beta-Ga₂O₃, Mg_Ga–v_Ga pair, on the 4-fold O-coordinated Ga site (mean Ga–O 1.84 Å) and the 6-fold O-coordinated Ga site (mean Ga–O 2.00 Å), magnetic moment 1 μB in the +1 charge state and 2 μB in the 0 state, metastable configuration for charges +1 and 0 by HISS (remark: the same atoms are lower as another defect; may be a broken-symmetry spin state; one charge is never the lowest (negative U); the pair isn't bound at some charges; this method missed its lab check) -> (0/+1) charge transition level above the VBM 1.74 eV, (0/+1) charge transition level below the CBM 3.65 eV
Si(100)-(2×1), with one OH and one H on each dimer, and every OH on the same side of the row, C atom (in C3H9Si; bonded to 3 H and Si; one of 3 alike) of the adsorbed product of the step O-H* + SiMe3(NMe2) → O-SiMe3* + HNMe2, coverage 0.85 per nm² by r2SCAN ΔSCF on r2SCAN+rVV10 geometries (remark: not checked against measurements; the surface is metastable, as it has a lower form; the product may have lower forms) -> C 1s core-level shift in the initial-state approximation, referenced to C bonded to 3 H and Si in gaseous Me3SiNMe2 0.12 eV